Computed values

r2SCAN run on Li₄CoFeS₄ (space group Cm) finished: volume = 17.2 Å³ per atom
HSE06 fit to orders run on BaPbAc2Ni2Ru2O12 (space group R-3), transition: either finished: Curie-Weiss temperature by the fit to orders in HSE06 = 157 K
PBEsol+DMFT at 600 K with a fixed double counting run on HoCrCoSi₂ (space group P4/nmm), double counting: fixed, bands: pbesol, kelvin: 600 (remark: 4f levels left out) finished: magnetic ions' share of the states at the poorer edge of the gap by DMFT, taken as 0 if there is no gap or a wide band sets it = 0.00 %
the RPA on two polymorphs run on NaNbO₃ (space group Pna2₁) finished: correction by the RPA to the energy above the start = 0.0 meV per atom, energy above the start by the RPA = 0.0 meV per atom
r2SCAN+rVV10 run on SrIn2Ge2As2 (space group R-3m) finished: bulk modulus = 57 GPa
r2SCAN run on Be₄SiN₄ (space group Pmma), (011) slab finished: ionization potential = 4.36 eV
PBEsol+DMFT at 600 K, paramagnetic run on LuNi₇O₁₂ (space group Im-3) finished: largest instantaneous local moment along one axis by DMFT = 1.43 μB, paramagnet's largest lasting local moment along one axis by DMFT = 1.11 μB, gap of the paramagnet by DMFT = 0.0 eV
r2SCAN run on Cs₂Ag₄CdFe₆F₂₆ (space group Cm) finished: shear modulus = 19 GPa, Young's modulus = 50 GPa
r2SCAN+rVV10 run on Na₂HgZnAs₂ (space group P2₁/m) finished: bulk modulus = 50 GPa
HSE06 run on KSr2RuTc2O9 (space group I4/mmm) finished: largest atomic moment = 1.56 μB, magnetisation = 0.00 T
r2SCAN+rVV10 run on Be2C (space group Fm-3m) finished: density = 2.48 g/cm³, energy above competing phases = -297 meV/atom, cohesive energy = 5.46 eV/atom [expt.: density 2.44 g/cm³ (given as specific gravity), cohesive energy 5.12 eV per atom (cubic, atomization energy from thermochemical data at 298 K)]
r2SCAN run on L10 MnIr finished: shear modulus = 151 GPa, Young's modulus = 370 GPa
r2SCAN run on Ti₂V₃N₅ (space group C2/m) finished: shear modulus = 189 GPa, Young's modulus = 460 GPa
r2SCAN run on MgAl₂O₄ (space group R-3m), (0001) slab finished: ionization potential = 5.65 eV
HSE06 run on Cu3PS4 (space group Pmn21) finished: calculated band gap = 2.25 eV
G0W0 with spin-orbit coupling run on AgSbF₈ (space group P-1) finished: calculated band gap = 4.33 eV